Calculations on the elementary step SiCl$_2$OH* + * → SiClOH* + Cl* on Mo$_3$Si(110) with Si termination with r2SCAN+rVV10//rev-vdW-DF2 (remark: the same calculation in rev-vdW-DF2 missed its lab check) yield a transition-state energy relative to the adsorbed reactant of 0.26 eV.
With RPBE//rev-vdW-DF2, we obtain for the elementary step SiI$_2$* + * → SiI* + I* on TaSi$_2$(10$\bar{1}$2) with Si termination a transition-state energy relative to the adsorbed reactant of 0.02 eV and a TS energy vs. gas-phase reactant of -1.32 eV.
With RPBE//rev-vdW-DF2, we obtain for CH$_3$NH$_2$* → CH$_2$NH$_2$* + H* on the Al-terminated θ-CuAl$_2$(001) surface a transition-state energy relative to the adsorbed reactant of 1.69 eV and a TS energy vs. gas-phase reactant of 1.05 eV.
Calculations on the reaction CH2CH* → CH2C* + H* on Ru(0001) with optB88-vdW//rev-vdW-DF2 (remark: the same calculation in rev-vdW-DF2 missed its lab check) yield a transition-state energy relative to the adsorbed reactant of 0.12 eV.
Calculations on cyclo[CH$_2$CH$_2$CH$_2$CH$_2$CH$_2$]* to cyclo[CH$_2$CH$_2$CH$_2$CH$_2$CH]* + H* over Ni-terminated δ-Ni$_2$Si(100) (axes b < a < c) with rev-vdW-DF2 (remark: this method missed its lab check) yield a transition-state energy relative to the adsorbed reactant of 0.84 eV and a TS energy vs. gas-phase reactant of 0.15 eV.
With RPBE//rev-vdW-DF2, we obtain for the reaction HMe-amd* → Me-amd* + H* on Si-terminated MnP-type RhSi(011) (axes b < a < c) (HMe-amd: N,N'-dimethylacetamidine, Me-amd: N,N'-dimethylacetamidinate) a transition-state energy relative to the adsorbed reactant of 0.96 eV and a TS energy vs. gas-phase reactant of -0.09 eV.
With optB88-vdW//rev-vdW-DF2, we obtain for dissociation of adsorbed HCN into CH* and N* on Si-terminated t-WSi$_2$(112) (tetragonal) (remark: the same calculation in rev-vdW-DF2 missed its lab check; the surface itself rearranges) a transition-state energy relative to the adsorbed reactant of 0.91 eV and a TS energy vs. gas-phase reactant of -0.62 eV.
Calculations on the reaction AlCl2I* → AlClI* + Cl* on Al-terminated Al3Ta(110) with r2SCAN+rVV10//rev-vdW-DF2 (remark: the same calculation in rev-vdW-DF2 missed its lab check) yield a transition-state energy relative to the adsorbed reactant of 0.55 eV and a TS energy vs. gas-phase reactant of -2.00 eV.
With r2SCAN+rVV10//rev-vdW-DF2, we obtain for the decomposition of adsorbed CH$_3$CH$_2$CH$_3$ to adsorbed CH$_3$CH$_2$CH$_2$ and adsorbed H on the nitrogen-terminated (10$\bar{1}$1) face of ε-TaN (remark: the same calculation in rev-vdW-DF2 missed its lab check) a transition-state energy relative to the adsorbed reactant of 0.40 eV and a TS energy vs. gas-phase reactant of -0.41 eV.
With rev-vdW-DF2, we obtain for the reaction SiH4* → SiH3* + H* on Si-terminated C54-TiSi2(111) precovered with 8.8 Br per nm² (1.36 nm² cell) (remark: this method missed its lab check on clean surfaces' barriers; the surface itself rearranges; the layer rearranges into a lower form than its reference; the layer has a lower arrangement that the search missed; the barrier may be too high, as the path starts above the reactants' lowest state; counts from the reactant's rearranged layer; the top may be too high, as its layer is in a higher form than the reactant's; the search may have missed a lower arrangement of the layer; may include a further rebuilding of the surface; the layer is metastable) a transition-state energy relative to the adsorbed reactant of 1.24 eV.
Calculations on cyclo[CH$_2$CH$_2$CH$_2$CH$_2$CH]* + * → cyclo[CH$_2$CH$_2$CH$_2$CHCH]* + H* on Al$_3$Sc(111) (Al/Sc-terminated) with r2SCAN+rVV10//rev-vdW-DF2 (remark: the same calculation in rev-vdW-DF2 missed its lab check) yield a transition-state energy relative to the adsorbed reactant of 0.72 eV.
Calculations on the reaction Cu(dmap)2* → Cu(dmap)* + dmap* on Cu(111) (dmap: 1-dimethylamino-2-propoxide) with rev-vdW-DF2 (remark: this method missed its lab check; the saddle has no imaginary mode on a rigid slab) yield a transition-state energy relative to the adsorbed reactant of 0.26 eV and a TS energy vs. gas-phase reactant of -1.99 eV.